PET-OMAD-S (machine-learned potential) gives Ti3CN2 (Immm) a bulk modulus of 274 GPa.

optB88-vdW gives K substituting for Rb in vacancy-ordered double perovskite Rb2SnBr6 (Fm-3m) (1 in 8) a calculated widest gap near the Fermi level of 1.992 eV and a calculated gap between filled and empty levels of 1.209 eV.

GGA-PBEsol gives orthorhombic LaTiGe$_2$(001) (Cmcm) (film thickness 6.2 Å) a density of states within about 0.2 eV of the Fermi level of 1.255 states/eV per atom.

revPBE gives AgInTe2 (R3m) a density of states within about 0.2 eV of the Fermi level of 0.448 states/eV per atom and a mean Fermi velocity of 6.277 10⁵ m/s.